Computed values

1. an isolated pair of neutral Ga and In atoms, lowest electronic state found, head-on collision, by centre-of-mass energy: scalar-relativistic LDA (remark: not checked against measurements) internuclear separation at closest approach for E = 1000 eV 0.633 Å, internuclear separation at closest approach for E = 3000 eV 0.4565 Å
2. a vacancy of O at the 180° domain wall on (11-20) in R3c LiNbO3, the Y wall, charge +2, defect at (0.625, 0.875, 0.25) of the non-polar parent's rhombohedral cell, one defect per 82 Å² of wall: r²SCAN+rVV10 (remark: not checked against measurements; uncorrected for its images' field, which can attract the wall) defect-to-DW binding energy (positive means attraction) 0.204 eV, absolute domain-to-domain energy difference of the defect 0.020 eV
3. gas-phase dissociative ionization e⁻ + AcOnBu → CH3CH2CH2CH2O + CH3CO⁺ + 2 e⁻, parent molecule: butyl acetate: B2GP-PLYP-D3(BJ)//ωB97X-D3(BJ) (remark: this method's mean absolute error is over its lab check's limit) thermochemical threshold at 0 K 11.10 eV
4. monoclinic hafnium oxide (P2₁/c), oxygen-site vacancy next to sulfur substituting for oxygen, charge 0, on the O site with 3 Hf at 2.04 to 2.14 Å: r2SCAN (remark: such values missed their lab check) initial-state O 1s core-level binding energy shift relative to the pristine crystal for an atom 3.5 Å from the defect center (higher value of 2 inequivalent site types at that distance) 0.26 eV, initial-state O 1s core-level binding-energy shift relative to the perfect crystal (single atom 3.8 Å from the defect center, lower value of the 2 inequivalent sites at that distance) -0.01 eV, initial-state O 1s core-level binding energy shift relative to the pristine crystal for an atom 3.8 Å from the defect center (higher value of 2 inequivalent site types at that distance) 0.06 eV, initial-state O 1s core-level binding-energy shift relative to the perfect crystal, averaged over 2 atoms 4.0 Å from the defect center 0.11 eV, initial-state shift in O 1s core-electron binding energy (ΔCEBE) from its perfect-crystal value, for a single atom 4.1 Å from the defect center 0.18 eV